hydroxylated α-Al2O3(0001) surface with 15.3 bridging OH groups per nm², band of the O-H stretch of hydrogen-bonded OH bonded to two Al and Ti (the higher in wavenumber of 2 such; one mode per cell) at the reacting site after the step O-SiMe3* + TiCl4 → O-TiCl3* + SiMe3Cl (earlier: SiMe3(NMe2) binds at O-H and loses NMe2 as HNMe2), 1.4 nm² supercell
functional: r2SCAN+rVV10
remark: such values missed their lab check in r2SCAN+rVV10; the product may have lower forms; rough for a hydrogen-bonded group
fundamental frequency in the Morse oscillator model: 3283 cm-1

α-cristobalite SiO2(101) with 4.9 single silanols per nm², band of the O-H stretch of weakly hydrogen-bonded OH bonded to Si (the higher in wavenumber of 2 such; 2 modes per cell) at the reacting site after the step Sn-O-H* + HfCl4 → Sn-O-HfCl3* + HCl (earlier: SnCl4 binds at O-H and loses Cl as HCl, then H2O replaces the grafted group's Cl with OH, releasing HCl (three times)), 1.6 nm² cell
functional: r2SCAN+rVV10
remark: such values missed their lab check in r2SCAN+rVV10; the product may have lower forms; rough for a hydrogen-bonded group
fundamental frequency in the Morse oscillator model: 3570 cm-1

NH2/NH-terminated β-Si3N4(0001) (6.0 NH2 nm⁻², 6.0 NH nm⁻²), band of the symmetric N-H stretch of weakly hydrogen-bonded NH2 bonded to Hf and Si (one mode per cell) at the reacting site after the step N-H* + Hf(NMe2)4 → N-Hf(NMe2)3* + HNMe2, 1.5 nm² supercell
functional: r2SCAN+rVV10
remark: such values missed their lab check in r2SCAN+rVV10; the product may have lower forms; rough for a hydrogen-bonded group
fundamental frequency in the Morse oscillator model: 3286 cm-1